With r²SCAN+rVV10 with HSE06 band edges, we obtain for Pm-3m BaMoO3(110) on F-43m CdTe(110) (remark: this method failed a lab check: a barrier's change between two metals on one substrate) a φBn of -0.24 eV and a φBp of 1.53 eV.

With r²SCAN with HSE06 band edges, we obtain for Si (110) covered by ErSi, with B segregation (remark: this method failed its lab check; 4f levels left out) a φBn of 0.63 eV and a φBp of 0.49 eV.